First-principles data

Formula  Symmetry  Case  Theory  Remark  Result
wurtzite GaN with Y on 33.3% of the cation sites  -  stress-free, one quasi-random Ga32Y16N48 cell, single domain  r2SCAN+rVV10  not checked against measurements  stiffness tensor element c$_{11}$ 234 GPa; stiffness tensor element c$_{12}$ 129 GPa; stiffness tensor element c$_{13}$ 118 GPa; stiffness tensor element c$_{33}$ 216 GPa; stiffness tensor element c$_{44}$ 62 GPa
a CuInP2S6-type monolayer of CuInP2S6  -  at -2% biaxial strain, relaxed from a polar start, dipole pointing up  DFT-r2SCAN  not checked against measurements  lattice constant 5.992 Å; thickness between the outermost atomic planes 3.39 Å; OOP 2D polarization (positive when pointing up) 4.390 pC/m; electrostatic potential step ΔV (upper minus lower vacuum) 0.496 V; mean in-plane 2D stress (positive if tensile) -2.17 N/m
gas-phase dissociative ionization e⁻ + Ge(OH)(OiPr) → Ge(OH) + OiPr⁺ (rearranged) + 2 e⁻  -  -  PBE0-D3(BJ)//ωB97X-D3(BJ)  not checked against measurements  E$_{th}$ (thermochemical, 0 K) 9.54 eV
gaseous VCp⁻  -  sextet, anion of: (cyclopentadienyl)vanadium  ωB97X-D3(BJ)  a ground state's spin is unsure  net atomic charge of vanadium in the Hirshfeld scheme -0.48 e; Hirshfeld fragment charge of Cp -0.52 e; Hirshfeld spin on V 4.55; Hirshfeld spin population ρ$_s$(Cp) 0.45
B-site Zn substitutional in a freestanding hexagonal BN sheet  -  -  r2SCAN+rVV10  such values missed their lab check  (+/0) level relative to the valence band maximum -0.43 eV; absolute (+1/0) transition level (vacuum level = 0) -6.47 eV; (0/-) level relative to the valence band maximum 1.56 eV; absolute (0/-1) transition level (vacuum level = 0) -4.48 eV
anatase TiO$_2$ with 5 Ti replaced by Hf in a supercell of 8 formula units  -  single SQS, zero stress, space group P2, ideal anatase axes with a ≤ b  PBEsol on r2SCAN+rVV10 geometries  not checked against measurements  average a-axis dynamical effective charge of oxygen -2.85 e; average O Born charge Z* parallel to b -2.85 e; average Born effective charge of O along the c axis -2.58 e
methylated amorphous SiO$_2$ with 2.8 × 10¹⁴ Si-CH$_3$/cm² and 1.4 × 10¹⁴ OH/cm² (SiOCH model)  -  reaction O-H* + MoO2Cl2 → O-MoO2Cl* + HCl at a full inhibitor layer of (dimethylamino)trimethylsilane (bound by SiMe3(NMe2) + H* → SiC3H9* + C2H7N; 0.7 per nm²), lateral cell area: 1.45 nm²  ωB97M-V//r2SCAN+rVV10  not checked against measurements; one patch of a glass that a learned potential made; the slab may have a lower form  saddle-point energy relative to the isolated reactants 0.70 eV; activation barrier relative to the adsorbed state 1.19 eV; ΔE$_{rxn}$ (separated reactants → adsorbed products) 0.00 eV; overall energy change of reaction from isolated reactants to isolated products 0.27 eV
wz-AlN with a cation-site Er concentration of 41.7%  -  zero stress, single Al$_{28}$Er$_{20}$N$_{48}$ SQS, monodomain state  DFT (LDA)  the same calculation in r2SCAN+rVV10 missed its lab check  piezoelectric strain coefficient d$_{33}$ 29.0 pm/V; piezoelectric strain coefficient d$_{31}$ -12.1 pm/V; piezoelectric strain coefficient d$_{15}$ -4.9 pm/V; film piezoelectric modulus d33,f under substrate clamping, along c 12.51 pm/V
HfF$_4$ in amorphous form  -  reaction Hf(OCH3)* + 3 F* → Hf vacancy + HfF3(OCH3)(g) at a top Hf atom (originally bonded to 6 F), lateral cell area of 1.39 nm²  HSE06-D3(BJ)//r2SCAN+rVV10  not checked against measurements; one site of one small amorphous model  energy to desorb the etch product 3.07 eV
β-silicon nitride  -  Os substituting for Si (Os$_{\mathrm{Si}}$), overall spin moment 0 μB when the defect charge is -2, 1 μB when it is -3  DFT-HSE06  one charge is never the lowest (negative U); the spin is unsure; such energies were too low in their lab check  classical (Franck-Condon) emission energy for radiative electron capture at charge -2 0.75 eV; vertical photoionisation energy for electron release from charge state -3 2.89 eV; vertical transition energy for radiative hole capture, initial charge state -3 2.87 eV; vertical photoionization energy for hole emission from charge state -2 5.02 eV
Ge–H bond cleavage in the germanium cluster model GeH(GeH$_3$)F-H by OH⁻ in aqueous solution  -  explicit solvation by 3 further H2O, 1 mol dm⁻³ etchant, by an associative mechanism  ωB97M-V/C-PCM//B3LYP-D4  this method missed its lab check; in ωB97M-V/SMD it lies below a neighboring minimum, so is no barrier from that side  Gibbs free energy change at 25 °C from the isolated reactants to the third transition state (transfer of hydrogen) 84.7 kJ/mol
aqueous reaction of HCl with Ti(OH)$_3$-NHTi(OH)$_3$ (a model cluster for the oxidised surface of titanium nitride) that breaks the Ti–N bond  -  3 additional explicit water molecules, 1 M preassociated etchant, incoming ligand binds to the metal first  PBE0-D3(BJ)/SMD//B3LYP-D4  this method missed its lab check; in ωB97M-V/SMD it lies below a neighboring minimum, so is no barrier from that side; includes the metal's uptake of water; the metal may hold too few waters; forms with a further bridge, which can be much lower, were left out  G$_{rel}$ of the 1st TS (forming Ti–Cl bond, 25 °C, zero at separated reactants) -29.1 kJ/mol
a-In–Ga–Zn–O with cation ratio In:Ga:Zn = 4:2:3  -  24 Zn atoms, non-defective cell, melt-quench realization 6  DFT-r2SCAN  not checked against measurements; a learned potential made the glass  average initial-state Zn 1s binding energy shift of the 18 atoms coordinated by 4 O, relative to the average over all Zn atoms 0.04 eV; average initial-state Zn 1s binding energy shift of the 6 atoms coordinated by 5 O, relative to the average over all Zn atoms -0.13 eV
reaction TiCpCl* → Ti(Cp)* + Cl* on Al-terminated γ-TiAl(110)  -  -  RPBE//rev-vdW-DF2  may include the slab's own magnetism  transition-state energy relative to the adsorbed reactant 0.43 eV
Cr3Si-type Nb$_3$Pt  -  r2SCAN-relaxed structure  r2SCAN + SOC + Boltzmann transport with a constant mean free path  the same calculation in r2SCAN missed its lab check; the lattice has imaginary phonons at 295 K in one or more functionals; the mean Hall coefficient's sign depends on the scattering that is assumed  apparent charge-carrier density from the modulus of the mean Hall constant at 295 K 53.0 ×10²² cm⁻³; Hall mobility at 295 K normalized to a 1 nm mean free path 0.0647 cm²/(V s)
InGaZnO$_4$ in a low-density amorphous state at 4.75 g/cm³  -  O atom (bonded to 1 In and 2 Ga at 1.87 to 2.14 Å), non-defective cell, melt-quench realization 3  LAK on r2SCAN geometries  such values missed their lab check; a learned potential made the glass  oxygen-17 quadrupolar coupling C_Q 5.68 MHz
wurtzite AlN with Y replacing Al at the 180° domain wall on (21$\bar{3}$0)  -  charge state 0, one defect per 83 Å² of an IDB* kinked every 2½ cells, wall step displacing the kinks, +4% biaxial strain perpendicular to the polarization  HSE06 on r2SCAN+rVV10 geometries  not checked against measurements  migration barrier for the domain-wall step through the defect, easier direction 0.484 eV; energy barrier for the domain wall to step through the defect in the harder direction 0.501 eV; overall DW propagation barrier across the defect site (easier direction) 0.844 eV; overall activation energy for the domain wall to cross the defect, harder direction 0.886 eV; barrier to domain-wall motion in the defect-free reference, same wall area 0.654 eV
parallel bilayer of SnS2 sliding from AbC AbC to AbC BcA stacking  -  atomic planes listed from the bottom, A/B/C for anions and a/b/c for cations  DFT (LDA)  not checked against measurements  unit-cell parameter frozen at the single-layer value 3.619 Å; sliding barrier (out of AbC AbC stacking) 31.00 meV per unit cell; sliding barrier per area (out of AbC AbC stacking) 2.733 meV/Å²; sliding barrier (out of AbC BcA stacking) 9.50 meV per unit cell; peak interlayer shear stress (out of AbC AbC stacking) 565 MPa
monoclinic (P21/c) Hf0.5Zr0.5O2 with Ti on 12.5% of the cation sites  -  clamped to the polar phase's (001) plane at 0% biaxial strain, in its own lowest orientation, one quasi-random Hf14Zr14Ti4O64 cell  r2SCAN+rVV10  -  CN_eff(Ti) 6.0; d$_{mean}$(Ti), bond length 2.019 Å; CN_eff(Hf) 6.8; d$_{mean}$(Hf), bond length 2.125 Å; CN_eff(Zr) 6.7; d$_{mean}$(Zr), bond length 2.135 Å
iridium dioxide  P4$_2$/mnm  one F atom captured by the Ir monovacancy, F next to 2 Ir and 1 O, host O displaced off the lattice sites, including the vacancy's formation, F taken from HF with release of H2, removed Ir referred to the pure element  r2SCAN+rVV10 on rescaled r2SCAN geometries  not checked against measurements  solution energy without ZPE correction 7.21 eV; dissolution energy with r2SCAN zero-point correction 7.16 eV
gas-phase dissociative electron attachment e⁻ + CoCp(OH2) → Co(OH2)⁻ (as loosely held pieces) + Cp  -  -  B2GP-PLYP-D3(BJ)//ωB97X-D3(BJ)  not checked against measurements  E$_{th}$ (thermochemical, 0 K) 2.58 eV
H_i in a-In-Ga-Zn-O (In:Ga:Zn = 3:1:1)  -  mean over 13 sites with 3 In around the hydroxyl's O  DFT-HSE06  a learned potential made the glass; not checked against measurements  lowest single-step proton hopping barrier between O atoms, charge state +1 0.61 eV
amorphous Si$_{40}$C$_{44}$H$_{60}$ (SiC:H, [H] = 42 at.%)  -  reaction Si-CH3 + NH3 → Si-NH2 + CH4 of one molecule with one Si-CH3 bond, at one 1.89 Å bond picked as typical, with the attacked Si bonded to 4 C, and the leaving C to 3 H and 1 Si at angles of 104°, 109° and 122° to the bond, before the molecule comes  r2SCAN+rVV10  the glass is a bond-switching model  q$_{Bader}$(attacked Si) 2.79 e; AIM charge on the departing carbon atom -0.72 e
the aqueous equilibrium [Cu(H2O)6]²⁺ + CH5N ⇌ [Cu(CH5N)(H2O)5]²⁺ + H2O  -  ligand, in any protonation state: methylamine  ωB97M-V/SMD//B3LYP-D4 with 12 explicit outer waters  this method missed its lab check; the method's mean absolute error on like measurements is 1.8 log units  log10 of the stability constant at 25 °C 7.0; standard reaction free energy ΔG° at 25 °C -40.0 kJ/mol